Relaxed structures from a DFT study of Re on Al's site in Al7BN8 (Cm)

They can include metastable forms and reference structures, such as a clean host or a free molecule. Learned potentials proposed many of the starting structures, and made any amorphous part.

A periodic cell (Al41B6N48Re, charge -3, atomic moments summing to 0.9 μB), relaxed in r2SCAN with forces of up to 0.26 eV/Å left:
96
Lattice="9.7657 0 0.0055 4.8829 -9.1373 0.0027 -0.0177 0 -10.5579" pbc="T T T"
Al 4.916 -9.098 -10.528
Al 5.067 -6.099 -10.527
N 12.904 -6.098 -10.523
N 7.994 -3.057 -10.497
Al 4.874 -3.044 -10.537
Al 9.86 -3.043 -10.513
Al 4.988 -0.018 -10.539
N 5.518 -7.619 -9.629
N 10.328 -7.603 -9.628
Al 12.229 -7.572 -9.619
Al 7.395 -4.693 -9.559
Al 2.504 -4.603 -9.638
N 10.407 -4.563 -9.632
N 5.473 -4.53 -9.63
Al 7.382 -1.557 -9.624
Al 2.48 -1.472 -9.63
N 5.504 -1.546 -9.623
N 10.364 -1.493 -9.623
Re 7.848 -7.354 -9.467
Al 5.024 -7.602 -7.869
Al 4.972 -4.574 -7.851
Al 9.742 -4.614 -7.885
Al 4.932 -1.498 -7.851
Al 9.752 -7.599 -7.793
N 12.815 -7.476 -7.781
N 3.043 -4.717 -7.784
N 7.919 -1.576 -7.789
N 3.031 -1.485 -7.791
Al 9.825 -1.548 -7.842
N 7.871 -4.234 -7.701
N 7.938 -7.955 -7.403
Al 7.412 -6.094 -7.193
Al 12.262 -9.103 -6.968
N 5.541 -6.08 -6.983
N 10.614 -6.087 -6.991
B 12.223 -6.093 -7.002
Al 2.475 -3.09 -6.984
N 10.401 -3.081 -6.993
N 5.67 -3.007 -6.994
B 7.336 -2.982 -6.984
N 0.787 -0.041 -6.972
N 5.549 -0.001 -6.975
B 2.43 -0.043 -6.874
N 12.756 -6.096 -5.365
N 7.847 -2.979 -5.376
Al 4.887 -6.09 -5.288
N 7.998 -6.06 -5.323
Al 9.862 -6.085 -5.268
Al 9.739 -3.055 -5.279
Al 4.98 -3.026 -5.257
N 2.952 -0.092 -5.28
Al 4.846 0 -5.273
N 12.878 -9.125 -5.223
N 3.105 -3.064 -5.243
Al 0.102 -0.011 -5.24
Al 7.355 -4.568 -4.457
N 5.492 -7.592 -4.37
Al 7.38 -7.574 -4.429
N 10.366 -7.632 -4.357
Al 12.243 -7.633 -4.351
Al 2.485 -4.556 -4.358
N 5.473 -4.574 -4.374
N 10.378 -4.547 -4.354
Al 2.458 -1.602 -4.313
N 10.343 -1.566 -4.329
N 5.479 -1.491 -4.333
Al 7.358 -1.476 -4.331
N 7.903 -4.612 -2.661
Al 4.955 -7.614 -2.59
Al 9.82 -7.589 -2.574
N 7.915 -7.49 -2.601
Al 9.813 -4.578 -2.579
Al 4.942 -4.542 -2.591
Al 4.937 -1.527 -2.556
N 12.806 -7.738 -2.516
N 3.034 -4.448 -2.521
N 3.02 -1.677 -2.505
Al 9.82 -1.51 -2.548
N 7.91 -1.386 -2.488
N 5.669 -6.07 -1.789
B 7.33 -5.999 -1.826
N 5.534 -9.125 -1.721
Al 7.377 -9.102 -1.706
N 10.595 -9.127 -1.734
B 12.228 -9.134 -1.701
N 10.44 -6.087 -1.72
Al 12.274 -6.092 -1.682
Al 7.385 -3.067 -1.672
B 2.455 -3.034 -1.691
N 5.538 -3.04 -1.707
N 10.573 -3.044 -1.719
N 7.894 -5.836 -0.476
N 12.761 -9.122 -0.103
N 2.99 -3.057 -0.12
N 3.177 -0.11 -0.055
Al 9.7 -6.027 0.006

A periodic cell (Al41B6N48Re, charge -3, atomic moments summing to 2.7 μB), relaxed in r2SCAN with forces of up to 0.19 eV/Å left:
96
Lattice="9.7657 0 0.0055 4.8829 -9.1373 0.0027 -0.0177 0 -10.5579" pbc="T T T"
Al 9.902 -9.134 -10.527
Al 5.044 -6.085 -10.516
Al 9.728 -6.118 -10.478
N 12.91 -6.068 -10.543
N 7.993 -3.083 -10.497
Al 9.863 -3.065 -10.513
Al 4.862 -3.031 -10.542
N 10.529 -7.642 -9.651
N 5.309 -7.656 -9.627
Al 12.381 -7.596 -9.636
Al 2.497 -4.602 -9.64
N 10.398 -4.581 -9.624
N 5.45 -4.509 -9.625
Al 7.376 -1.573 -9.633
Al 2.491 -1.462 -9.643
N 5.502 -1.549 -9.623
N 10.374 -1.512 -9.626
Al 7.369 -4.678 -9.539
Re 7.618 -7.273 -9.431
Al 9.784 -7.576 -7.905
Al 9.759 -4.586 -7.872
Al 4.937 -1.488 -7.852
Al 4.988 -7.585 -7.839
N 3.033 -4.705 -7.785
Al 4.955 -4.561 -7.845
N 7.918 -1.567 -7.791
N 3.03 -1.465 -7.791
Al 9.828 -1.532 -7.846
N 12.816 -7.46 -7.744
N 7.884 -4.228 -7.694
N 7.933 -7.936 -7.491
Al 7.383 -6.056 -7.171
N 10.418 -9.113 -6.989
Al 12.25 -9.092 -6.968
N 5.518 -6.06 -6.959
N 10.598 -6.08 -7.002
B 12.215 -6.092 -7
Al 2.477 -3.076 -6.984
N 10.404 -3.06 -6.986
N 5.673 -2.999 -6.991
B 7.339 -2.977 -6.978
N 0.798 -0.025 -6.976
B 2.445 -0.045 -6.91
N 12.743 -6.087 -5.356
N 7.849 -2.984 -5.368
Al 9.738 -9.126 -5.282
Al 4.872 -6.08 -5.267
N 7.993 -6.065 -5.324
Al 9.862 -6.088 -5.277
Al 4.983 -3.025 -5.253
Al 9.741 -3.049 -5.274
N 2.96 -0.071 -5.314
N 12.878 -9.125 -5.224
N 3.106 -3.058 -5.244
Al 0.103 -0.004 -5.242
N 5.489 -7.587 -4.362
Al 7.377 -7.575 -4.426
N 10.367 -7.628 -4.357
N 5.478 -4.57 -4.36
Al 7.361 -4.574 -4.44
Al 2.477 -4.547 -4.354
N 10.368 -4.547 -4.352
Al 12.245 -7.631 -4.346
Al 2.469 -1.585 -4.326
N 10.354 -1.558 -4.336
N 5.478 -1.484 -4.341
Al 7.357 -1.476 -4.335
Al 4.962 -7.617 -2.578
Al 9.828 -7.595 -2.572
N 7.92 -7.497 -2.601
N 7.907 -4.642 -2.634
Al 9.818 -4.593 -2.568
Al 4.944 -4.548 -2.579
Al 4.94 -1.528 -2.561
Al 9.829 -1.518 -2.557
N 12.812 -7.739 -2.515
N 3.032 -4.446 -2.522
N 3.024 -1.674 -2.515
N 7.917 -1.406 -2.502
N 5.69 -6.075 -1.77
B 7.348 -6.031 -1.815
N 5.551 -9.136 -1.727
Al 7.395 -9.111 -1.697
N 10.431 -6.096 -1.7
Al 12.265 -6.094 -1.684
Al 7.386 -3.075 -1.674
N 10.574 -3.05 -1.721
B 2.453 -3.037 -1.695
N 5.539 -3.041 -1.709
N 5.718 0 -1.746
B 7.349 -0.02 -1.703
N 7.911 -5.914 -0.434
N 2.983 -3.05 -0.124
N 7.897 -0.044 -0.148
N 3.201 -0.087 -0.045
Al 0.027 -0.014 0.001

A periodic cell (Al41B6N48Re, charge -1, atomic moments summing to 2.6 μB), relaxed in r2SCAN with forces of up to 0.20 eV/Å left:
96
Lattice="9.7657 0 0.0055 4.8829 -9.1373 0.0027 -0.0177 0 -10.5579" pbc="T T T"
Al 4.884 -9.113 -10.54
Al 5.006 -6.066 -10.544
N 12.876 -6.091 -10.524
N 8.004 -3.051 -10.514
Al 4.871 -3.037 -10.542
Al 9.875 -3.032 -10.52
Al 5.016 -0.023 -10.548
N 5.473 -7.596 -9.618
N 10.284 -7.584 -9.624
Al 12.221 -7.571 -9.624
Al 2.485 -4.594 -9.634
Al 7.391 -4.605 -9.602
N 10.373 -4.574 -9.623
N 5.485 -4.531 -9.632
Al 7.382 -1.558 -9.627
Al 2.487 -1.474 -9.629
N 5.506 -1.546 -9.621
N 10.369 -1.481 -9.623
Re 7.555 -7.433 -9.506
Al 4.96 -4.577 -7.852
Al 9.797 -4.557 -7.852
Al 4.96 -7.601 -7.835
Al 9.813 -7.619 -7.796
N 12.788 -7.488 -7.787
N 3.033 -4.709 -7.789
N 7.921 -1.613 -7.79
Al 4.946 -1.511 -7.847
Al 9.831 -1.533 -7.841
N 3.035 -1.448 -7.784
N 7.9 -4.321 -7.737
N 7.936 -7.913 -7.529
Al 7.402 -6.09 -7.084
Al 12.263 -9.132 -6.964
N 5.541 -6.086 -6.986
N 10.584 -6.08 -7
B 12.215 -6.082 -6.989
Al 2.49 -3.069 -6.975
N 10.417 -3.05 -6.982
N 5.689 -3.03 -7.002
B 7.341 -3.018 -6.988
N 0.805 -0.02 -6.984
N 5.546 -0.007 -6.973
B 2.451 -0.055 -6.915
N 12.747 -6.093 -5.388
N 7.856 -3.01 -5.387
Al 4.884 -6.087 -5.278
N 8.004 -6.076 -5.295
Al 9.872 -6.084 -5.253
Al 4.998 -3.034 -5.255
Al 9.751 -3.044 -5.269
N 2.966 -0.063 -5.326
Al 4.864 -0.008 -5.261
N 12.891 -9.13 -5.232
N 3.122 -3.055 -5.244
Al 0.116 -0.007 -5.24
N 5.492 -7.588 -4.363
Al 7.377 -7.583 -4.404
N 10.373 -7.634 -4.358
Al 12.251 -7.639 -4.358
N 5.484 -4.582 -4.366
Al 7.365 -4.58 -4.42
Al 2.492 -4.545 -4.362
N 10.382 -4.542 -4.356
Al 2.476 -1.585 -4.328
N 10.361 -1.555 -4.331
N 5.493 -1.497 -4.338
Al 7.372 -1.483 -4.343
Al 4.958 -7.613 -2.585
Al 9.828 -7.592 -2.581
N 7.918 -7.487 -2.577
N 7.911 -4.645 -2.608
Al 9.827 -4.569 -2.585
Al 4.949 -4.539 -2.588
Al 4.946 -1.528 -2.564
Al 9.834 -1.503 -2.554
N 12.807 -7.734 -2.516
N 3.037 -4.439 -2.518
N 3.029 -1.663 -2.507
N 7.921 -1.383 -2.497
N 5.685 -6.07 -1.769
B 7.337 -6.035 -1.81
N 5.541 -9.12 -1.707
Al 7.384 -9.112 -1.709
N 10.602 -9.124 -1.739
B 12.226 -9.129 -1.722
N 10.433 -6.082 -1.721
Al 12.27 -6.085 -1.698
B 2.455 -3.037 -1.704
N 5.542 -3.038 -1.705
Al 7.386 -3.05 -1.688
N 10.582 -3.04 -1.721
N 7.884 -5.939 -0.384
N 12.748 -9.118 -0.096
N 2.985 -3.051 -0.109
Al 9.743 -6.039 -0.008
N 3.199 -0.082 -0.037

A periodic cell (Al41B6N48Re, charge +1, atomic moments summing to 0.9 μB), relaxed in r2SCAN with forces of up to 0.30 eV/Å left:
96
Lattice="9.7657 0 0.0055 4.8829 -9.1373 0.0027 -0.0177 0 -10.5579" pbc="T T T"
Al 4.997 -6.072 -10.551
N 12.884 -6.108 -10.53
N 8.019 -3.038 -10.542
Al 9.891 -3.044 -10.54
N 5.511 -7.615 -9.628
Re 7.562 -7.615 -9.601
N 10.286 -7.603 -9.636
Al 12.225 -7.584 -9.638
Al 2.486 -4.613 -9.643
N 10.369 -4.592 -9.63
N 5.484 -4.543 -9.636
Al 7.356 -4.492 -9.634
N 5.507 -1.568 -9.629
Al 7.385 -1.562 -9.634
Al 2.471 -1.542 -9.639
N 10.369 -1.491 -9.63
Al 4.943 -4.584 -7.856
Al 9.831 -4.558 -7.852
Al 4.952 -1.52 -7.856
Al 4.944 -7.608 -7.833
Al 9.868 -7.623 -7.813
N 12.79 -7.506 -7.809
N 3.029 -4.708 -7.8
N 7.913 -4.447 -7.801
N 7.916 -1.662 -7.795
Al 9.826 -1.544 -7.845
N 3.026 -1.405 -7.8
N 7.933 -7.777 -7.658
N 5.536 -6.094 -6.99
N 10.586 -6.086 -7.009
B 12.217 -6.081 -6.987
Al 2.493 -3.062 -6.981
N 5.7 -3.052 -7.017
N 10.421 -3.052 -6.99
B 7.329 -3.045 -6.993
N 0.813 -0.015 -7.007
N 5.543 -0.013 -6.99
Al 7.383 -0.018 -6.978
Al 7.367 -6.053 -6.941
B 2.423 -0.061 -6.944
N 12.739 -6.099 -5.402
N 7.858 -3.051 -5.406
N 2.971 -0.027 -5.388
Al 4.871 -6.098 -5.271
N 3.133 -3.057 -5.26
Al 5.008 -3.052 -5.261
Al 9.757 -3.051 -5.274
Al 4.875 -0.014 -5.273
N 8.013 -0.007 -5.254
N 8.019 -6.092 -5.239
Al 9.894 -6.093 -5.247
Al 0.118 -0.01 -5.249
Al 12.254 -7.655 -4.371
N 5.494 -7.597 -4.36
Al 7.372 -7.593 -4.373
N 10.372 -7.647 -4.361
N 5.49 -4.598 -4.362
Al 7.369 -4.595 -4.371
Al 2.492 -4.544 -4.372
N 10.379 -4.547 -4.355
Al 2.487 -1.579 -4.367
N 5.497 -1.508 -4.361
Al 7.376 -1.499 -4.37
N 10.375 -1.556 -4.35
Al 4.949 -7.629 -2.587
Al 9.836 -7.608 -2.585
Al 4.947 -4.553 -2.589
Al 9.838 -4.582 -2.583
Al 4.958 -1.544 -2.591
Al 9.837 -1.519 -2.575
N 12.804 -7.75 -2.525
N 7.913 -7.494 -2.525
N 7.914 -4.692 -2.537
N 3.034 -4.449 -2.523
N 3.039 -1.667 -2.528
N 7.926 -1.397 -2.522
N 5.693 -6.089 -1.756
B 7.311 -6.07 -1.786
Al 2.49 -0.021 -1.755
N 5.727 -0.005 -1.767
B 7.348 -0.003 -1.756
N 10.429 -6.097 -1.721
Al 12.27 -6.101 -1.708
B 2.453 -3.064 -1.729
N 10.591 -3.05 -1.735
N 5.543 -3.048 -1.716
Al 7.383 -3.044 -1.707
N 0.66 0 -1.712
N 7.871 -6.002 -0.222
N 12.739 -9.13 -0.104
N 2.985 -3.065 -0.121
Al 9.781 -6.061 -0.01
Al 4.885 -3.049 -0.002
N 3.226 -0.092 -0.037
Al 5.114 -0.049 -0.014
Al 9.766 -0.003 0.004

A periodic cell (Al41B6N48Re, charge +3, atomic moments summing to 0.9 μB), relaxed in r2SCAN with forces of up to 0.10 eV/Å left:
96
Lattice="9.7657 0 0.0055 4.8829 -9.1373 0.0027 -0.0177 0 -10.5579" pbc="T T T"
Al 9.867 -6.056 -10.523
N 12.933 -6.099 -10.545
Al 9.892 -3.051 -10.531
N 8.015 -3.037 -10.54
N 3.147 -0.015 -10.544
N 7.969 -6.02 -10.382
N 5.55 -7.626 -9.634
Re 7.475 -7.598 -9.595
N 10.406 -7.594 -9.646
Al 12.297 -7.587 -9.646
Al 2.522 -4.609 -9.634
N 10.413 -4.57 -9.607
N 5.498 -4.539 -9.64
Al 2.464 -1.554 -9.607
Al 7.365 -1.55 -9.638
N 5.471 -1.55 -9.626
N 10.37 -1.487 -9.624
Al 7.36 -4.425 -9.547
N 8.099 -7.398 -7.896
Al 4.95 -4.581 -7.854
Al 9.792 -1.577 -7.856
Al 4.959 -7.634 -7.788
Al 9.998 -7.568 -7.843
N 12.831 -7.525 -7.807
N 3.054 -4.717 -7.79
Al 9.846 -4.544 -7.839
N 7.925 -4.347 -7.754
N 7.898 -1.642 -7.799
Al 4.957 -1.512 -7.838
N 3.002 -1.424 -7.744
N 10.41 -9.124 -6.998
N 5.554 -6.101 -7
N 10.634 -6.053 -6.993
B 12.239 -6.051 -6.961
Al 7.373 -5.94 -6.952
N 5.691 -3.042 -7.014
B 7.334 -3.014 -6.982
N 10.424 -3.046 -6.973
N 0.841 -0.072 -6.984
Al 7.375 -0.014 -6.978
Al 2.487 -3.124 -6.948
B 2.311 -0.421 -6.78
N 12.745 -6.1 -5.394
N 7.855 -3.028 -5.394
N 2.949 -0.087 -5.424
Al 4.868 -6.096 -5.278
N 8.016 -6.096 -5.265
Al 9.894 -6.091 -5.254
Al 5 -3.052 -5.26
Al 9.751 -3.053 -5.26
Al 4.875 -0.024 -5.287
N 7.995 -0.01 -5.253
N 3.126 -3.073 -5.237
Al 0.082 -0.031 -5.222
Al 7.348 -7.614 -4.463
N 10.345 -7.652 -4.37
Al 12.232 -7.655 -4.38
N 5.484 -7.609 -4.381
Al 2.479 -4.558 -4.356
N 5.493 -4.6 -4.373
Al 7.366 -4.579 -4.416
N 5.477 -1.506 -4.359
Al 7.356 -1.495 -4.359
N 10.367 -4.553 -4.347
Al 2.477 -1.622 -4.316
N 10.371 -1.563 -4.332
Al 4.918 -7.655 -2.615
Al 9.839 -7.593 -2.595
N 7.884 -7.459 -2.582
N 7.889 -4.748 -2.559
Al 9.84 -4.594 -2.58
Al 4.926 -4.527 -2.614
Al 4.956 -1.541 -2.585
Al 9.821 -1.53 -2.568
N 12.785 -7.755 -2.531
N 3.025 -4.444 -2.511
N 3.037 -1.649 -2.495
N 7.909 -1.405 -2.515
B 7.222 -6.094 -2.175
Al 7.36 -9.135 -1.769
N 10.578 -9.134 -1.757
N 5.732 -6.098 -1.817
B 7.338 -0.007 -1.761
N 5.537 -9.134 -1.713
N 10.418 -6.098 -1.703
Al 12.268 -6.103 -1.709
B 2.442 -3.063 -1.711
N 5.535 -3.053 -1.717
Al 7.367 -3.06 -1.701
N 10.578 -3.057 -1.726
N 2.986 -3.044 -0.108
N 7.864 -0.002 -0.118
Al 5.048 -6.039 -0.04
Al 4.882 -3.041 -0.004
Al 5.136 -0.011 0.004
Al 9.741 -0.047 -0.022

A periodic cell (Al41B6N48Re, charge +4), relaxed in r2SCAN with forces of up to 0.29 eV/Å left:
96
Lattice="9.7657 0 0.0055 4.8829 -9.1373 0.0027 -0.0177 0 -10.5579" pbc="T T T"
N 12.909 -6.106 -10.516
N 8.018 -3.07 -10.536
Al 9.893 -3.067 -10.545
N 3.134 -0.018 -10.546
Al 12.199 -7.641 -9.839
N 5.549 -7.678 -9.66
Al 7.54 -7.654 -9.665
Al 7.341 -1.596 -9.683
N 10.362 -7.591 -9.634
Al 2.465 -4.609 -9.633
N 5.468 -4.557 -9.61
N 10.364 -4.601 -9.612
Al 7.362 -4.544 -9.647
N 5.48 -1.56 -9.64
Al 2.494 -1.487 -9.647
N 10.37 -1.5 -9.621
N 12.945 -7.846 -8.047
Re 4.952 -7.695 -7.921
Al 4.913 -4.517 -7.862
Al 9.805 -4.533 -7.859
Al 9.719 -1.665 -7.917
Al 5.018 -1.522 -7.866
N 7.978 -7.76 -7.77
Al 9.954 -7.577 -7.838
N 7.887 -4.483 -7.789
N 7.857 -1.751 -7.816
N 3.085 -1.318 -7.77
N 3.001 -4.652 -7.721
B 7.844 -9.134 -6.978
N 10.45 -9.121 -6.988
N 5.484 -6.149 -7.01
Al 7.442 -6.101 -6.963
N 10.626 -6.013 -6.957
N 5.687 -3.068 -6.991
B 7.313 -3.09 -6.975
N 10.419 -3.034 -6.984
Al 7.374 -0.172 -6.952
N 0.511 -0.026 -7.028
Al 2.486 -2.94 -6.939
B 12.081 -5.64 -6.74
N 7.913 -9.118 -5.453
N 12.718 -6.008 -5.399
N 7.851 -3.045 -5.404
Al 9.746 -3.035 -5.261
Al 9.831 -9.125 -5.235
N 12.85 -9.122 -5.241
Al 4.841 -6.062 -5.198
N 7.994 -6.081 -5.249
Al 9.86 -6.064 -5.193
N 3.127 -3.017 -5.238
Al 4.997 -3.033 -5.234
Al 0.038 -0.006 -5.145
N 5.489 -7.582 -4.382
Al 7.384 -7.571 -4.36
Al 12.22 -7.62 -4.35
N 5.493 -4.585 -4.359
Al 2.511 -1.533 -4.352
N 10.395 -1.534 -4.365
N 10.365 -7.61 -4.343
Al 7.373 -4.587 -4.347
Al 2.47 -4.456 -4.29
N 10.367 -4.517 -4.334
N 5.492 -1.495 -4.346
Al 7.359 -1.508 -4.34
Al 4.95 -7.621 -2.581
Al 9.84 -7.599 -2.558
Al 9.828 -4.577 -2.557
Al 4.962 -4.54 -2.574
Al 4.953 -1.538 -2.566
Al 9.85 -1.528 -2.582
N 12.808 -7.724 -2.535
N 7.921 -7.489 -2.525
N 7.915 -4.712 -2.513
N 3.049 -4.423 -2.49
N 3.039 -1.644 -2.515
N 7.931 -1.407 -2.53
B 7.335 -0.037 -1.764
N 5.554 -9.134 -1.739
N 5.714 -6.096 -1.749
B 7.345 -6.094 -1.749
N 10.434 -6.086 -1.7
Al 12.271 -6.076 -1.712
Al 7.387 -3.058 -1.702
B 2.451 -3.041 -1.712
N 5.548 -3.046 -1.702
N 10.598 -3.043 -1.728
Al 2.511 0 -1.717
N 5.717 -0.002 -1.744
N 7.869 -0.049 -0.174
N 7.862 -6.1 -0.107
N 2.975 -3.054 -0.081
Al 9.739 -0.107 -0.081
Al 9.767 -6.071 -0.004
Al 5.019 -6.03 -0.04
Al 4.868 -3.048 -0.003
Al 5.022 -0.028 0.002

A periodic cell (Al41B6N48Re, charge +2, atomic moments summing to 1.8 μB), relaxed in r2SCAN with forces of up to 0.36 eV/Å left:
96
Lattice="9.7657 0 0.0055 4.8829 -9.1373 0.0027 -0.0177 0 -10.5579" pbc="T T T"
N 12.892 -6.094 -10.528
Al 9.891 -3.052 -10.535
N 8.015 -3.041 -10.531
N 3.135 -0.012 -10.545
Al 5.013 -0.009 -10.545
N 5.521 -7.643 -9.721
Al 7.46 -7.637 -9.7
Al 12.228 -7.59 -9.69
Al 7.375 -4.529 -9.65
Al 7.352 -1.564 -9.65
N 10.355 -7.587 -9.623
Al 2.477 -4.599 -9.648
N 10.37 -4.594 -9.625
N 5.486 -4.547 -9.63
N 5.48 -1.55 -9.629
Al 2.494 -1.492 -9.644
N 10.369 -1.486 -9.622
Re 5.063 -7.661 -7.862
Al 9.82 -7.614 -7.85
Al 9.834 -4.565 -7.856
Al 4.921 -4.513 -7.874
Al 9.785 -1.62 -7.875
Al 4.962 -1.506 -7.854
N 7.84 -7.732 -7.806
N 12.838 -7.5 -7.812
N 3.022 -4.692 -7.784
N 7.911 -4.44 -7.799
N 7.9 -1.658 -7.799
N 3.042 -1.388 -7.781
N 10.417 -9.118 -6.994
Al 7.425 -6.054 -6.962
N 10.595 -6.09 -7.005
N 5.528 -6.035 -6.96
B 7.327 -3.051 -6.977
N 10.421 -3.062 -6.981
Al 2.492 -3.038 -6.963
N 5.702 -3.042 -7.004
N 0.855 -0.089 -6.971
B 2.522 -0.072 -6.957
Al 7.369 -0.035 -6.966
B 12.201 -5.995 -6.94
N 12.735 -6.077 -5.39
N 7.858 -3.046 -5.4
N 2.989 -0.011 -5.409
Al 9.755 -3.057 -5.265
Al 4.891 -0.001 -5.264
N 8.009 -0.001 -5.252
Al 4.846 -6.072 -5.207
N 8.019 -6.091 -5.249
Al 9.899 -6.09 -5.236
N 3.134 -3.048 -5.249
Al 5.007 -3.039 -5.246
Al 0.094 -0.024 -5.181
N 5.496 -7.59 -4.37
Al 7.386 -7.585 -4.365
Al 12.242 -7.646 -4.356
N 5.502 -4.585 -4.354
Al 7.382 -4.597 -4.355
Al 2.504 -1.565 -4.353
N 5.495 -1.496 -4.352
Al 7.368 -1.5 -4.355
N 10.371 -7.639 -4.35
Al 2.481 -4.52 -4.345
N 10.373 -4.544 -4.345
N 10.386 -1.563 -4.349
Al 4.955 -7.625 -2.58
Al 9.838 -7.603 -2.57
Al 9.838 -4.582 -2.567
Al 4.956 -4.542 -2.578
Al 4.959 -1.534 -2.572
Al 9.843 -1.528 -2.575
N 12.807 -7.741 -2.522
N 7.92 -7.488 -2.524
N 7.922 -4.699 -2.517
N 3.042 -4.44 -2.514
N 3.042 -1.655 -2.517
N 7.927 -1.398 -2.519
N 5.712 -6.089 -1.754
N 10.597 -9.135 -1.737
B 7.347 -6.086 -1.742
N 10.431 -6.093 -1.709
Al 12.267 -6.09 -1.707
B 2.457 -3.047 -1.719
N 5.548 -3.043 -1.707
Al 7.387 -3.047 -1.699
N 10.595 -3.047 -1.726
N 0.669 -0.003 -1.735
Al 2.511 -0.007 -1.714
B 7.333 -0.005 -1.74
N 7.873 -6.079 -0.127
N 2.983 -3.048 -0.108
Al 9.737 -0.058 -0.054
N 7.862 -0.007 -0.119
Al 9.774 -6.078 -0.002
Al 5.004 -6.037 -0.033
Al 4.879 -3.038 0

A periodic cell (Al41B6N48Re), relaxed in r2SCAN with forces of up to 0.22 eV/Å left:
96
Lattice="9.7657 0 0.0055 4.8829 -9.1373 0.0027 -0.0177 0 -10.5579" pbc="T T T"
Al 9.768 -6.088 -10.542
N 12.905 -6.1 -10.507
N 8.008 -3.055 -10.528
Al 4.857 -3.046 -10.544
Al 9.884 -3.049 -10.514
N 3.145 -0.015 -10.534
Al 5.024 -0.008 -10.531
N 5.576 -7.669 -9.772
Al 7.467 -7.643 -9.653
N 10.375 -7.592 -9.629
Al 12.286 -7.595 -9.591
Al 2.478 -4.601 -9.619
N 10.364 -4.594 -9.614
N 5.48 -4.55 -9.626
Al 7.363 -4.542 -9.632
N 5.488 -1.557 -9.628
Al 7.36 -1.574 -9.637
Al 2.488 -1.485 -9.621
N 10.359 -1.487 -9.612
Re 4.895 -7.785 -7.966
N 7.93 -7.746 -7.786
Al 9.882 -7.612 -7.831
N 3.004 -4.635 -7.781
Al 4.905 -4.572 -7.849
N 7.882 -4.467 -7.786
Al 9.801 -4.549 -7.837
N 7.873 -1.711 -7.786
Al 4.983 -1.507 -7.84
Al 9.77 -1.544 -7.837
N 3.068 -1.386 -7.779
N 12.627 -7.31 -7.713
N 10.465 -9.136 -6.981
Al 12.344 -9.1 -7.017
N 5.453 -6.091 -6.967
Al 7.337 -6.116 -6.971
N 10.539 -6.045 -6.973
B 12.169 -6.024 -6.953
N 5.684 -3.06 -7.001
B 7.305 -3.061 -6.997
Al 2.478 -3.013 -6.965
N 10.399 -3.041 -6.98
N 0.929 -0.102 -6.964
B 2.529 -0.025 -6.968
N 7.851 -3.053 -5.388
N 3.016 0 -5.378
N 12.91 -9.127 -5.251
N 12.714 -6.056 -5.341
Al 9.748 -3.047 -5.264
Al 4.91 0.001 -5.271
Al 4.836 -6.087 -5.241
N 7.99 -6.094 -5.247
Al 9.868 -6.079 -5.23
N 3.122 -3.039 -5.238
Al 4.999 -3.048 -5.247
Al 0.128 -0.011 -5.224
N 5.496 -7.592 -4.351
Al 7.38 -7.585 -4.353
Al 12.251 -7.635 -4.356
Al 7.366 -4.601 -4.357
Al 7.377 -1.492 -4.372
N 10.374 -7.632 -4.344
N 5.487 -4.591 -4.345
Al 2.475 -4.519 -4.334
N 10.36 -4.533 -4.33
Al 2.505 -1.55 -4.35
N 10.387 -1.556 -4.343
N 5.501 -1.501 -4.349
Al 4.956 -7.633 -2.574
Al 9.842 -7.603 -2.567
Al 9.834 -4.581 -2.557
Al 4.952 -4.55 -2.573
Al 4.959 -1.538 -2.573
Al 9.838 -1.529 -2.576
N 12.806 -7.743 -2.51
N 7.924 -7.49 -2.507
N 7.92 -4.702 -2.511
N 3.037 -4.438 -2.493
N 3.043 -1.653 -2.507
N 7.922 -1.408 -2.523
N 5.711 -6.088 -1.745
B 7.348 -6.091 -1.724
N 10.434 -6.092 -1.701
Al 12.273 -6.099 -1.681
Al 7.384 -3.051 -1.696
B 2.456 -3.05 -1.7
N 5.543 -3.047 -1.699
N 10.588 -3.047 -1.712
N 0.662 -0.016 -1.731
Al 2.504 -0.007 -1.695
N 5.704 -0.002 -1.738
B 7.328 -0.008 -1.721
N 7.886 -6.084 -0.117
N 2.975 -3.046 -0.1
N 7.841 -0.019 -0.139
Al 5.026 -6.066 -0.007
Al 9.725 -0.041 -0.035
